Computed values

compound & symmetry & method & result \\
\hline
Tl3Cu2Br2Cl5 & I4/mmm & r²SCAN+U+rVV10 & calculated fundamental gap including spin–orbit effects 0.00 eV \\
C$_{14}$H$_{9}$ClN$_{2}$O$_{2}$ & P2$_{1}$ & r²SCAN+rVV10 & calculated smallest direct band-gap energy E$_{g}$,dir 3.12 eV \\
ammonium dithiocarbamate & Cc & r²SCAN+rVV10 & mean Bader effective charge Q$_{B}$ of C 0.15 e; mean Bader effective charge Q$_{B}$ of H 0.47 e; mean Bader effective charge Q$_{B}$ of N -1.23 e; mean Bader effective charge Q$_{B}$ of S -0.26 e \\
Ti$_{6}$SnBi$_{2}$ & P-62m & r2SCAN & bulk modulus 109 GPa \\
B2 TiCo & Pm-3m & r2SCAN & mean atomic volume 13.3 Å^3/atom \\
Sr$_{3}$Pd$_{4}$In$_{2}$ & C2/m & r2SCAN & C$_{11}$ 72.4 GPa; C$_{12}$ 39.0 GPa; C$_{13}$ 38.2 GPa; C$_{22}$ 106 GPa; C$_{23}$ 55.8 GPa; C$_{33}$ 92.3 GPa \\
CaY$_{5}$In$_{6}$ & Immm & r2SCAN & unscreened intraband plasma energy 3.52 eV; lowest of the three principal unscreened plasma energies 3.42 eV; energy of the lowest-lying plasmon 12.28 eV; Q$_{LSP}$ (−ε′/ε″) at 633 nm 0.04; fraction of incident sunlight absorbed by an opaque specimen 40 %; luminous transmittance of a 10 nm thick film 17 % \\
Rh$_{2}$NbGe & I4/mmm & r2SCAN & dip position in the reflection spectrum 700 nm; reflectance R(λ$_{dip}$) 51 % \\
Sr$_{2}$Ge$_{2}$S$_{5}$ & P2$_{1}$/c & HSE06 & calculated smallest direct band-gap energy E$_{g}$,dir 3.14 eV; calculated fundamental gap including spin–orbit effects 3.12 eV \\
K3Ce3US8 & R-3m & r²SCAN+rVV10 & K-site V$_{zz}$ -1.36 ×10²¹ V/m²; EFG asymmetry (K) 0.03; unsigned quadrupole coupling constant (QCC) of K 1.99 MHz; highest-frequency K NQR line 0.994 MHz \\
KCe$_{2}$Ag$_{3}$S$_{6}$ & C2/m & r²SCAN+rVV10 & n-type DOS effective mass 33 m₀; effective DOS N$_{c}$ (T = 300 K) 4.8e+21 cm⁻³; ΔE to next CB 0.00 eV; m$_{h}$ 1.7 m₀; m$_{h}$* (DOS) 1.7 m₀; valence band effective density of states N$_{v}$ at 300 K 5.5e+19 cm⁻³ \\
CaV3O(PO4)3 & P21 & r²SCAN+U & calculated smallest direct band-gap energy E$_{g}$,dir 0.86 eV \\
La$_{2}$Ni$_{3}$PdSb$_{4}$ & P-4m2 & r2SCAN & electronic DOS at the Fermi energy 0.39 per eV per atom \\
ruthenium monosilicide & Immm & r2SCAN & bulk modulus 245 GPa \\
Ni$_{2}$RhB & Cmcm & r2SCAN & nearest-neighbour Ni–B distance 2.03 Å; nearest-neighbour Rh–B distance 2.16 Å \\
Ba2Pt4InSn3 & P-4m2 & r2SCAN & number of electrons in occupied 5p states per Ba atom 6.0; barium 5p band centre (filled states only, Fermi level at zero) -13.43 eV; number of electrons in occupied 5d states per Pt atom 9.2; platinum 5d band centre (filled states only, Fermi level at zero) -3.17 eV; number of electrons in occupied 5s states per In atom 1.3; indium 5s band centre (filled states only, Fermi level at zero) -5.54 eV \\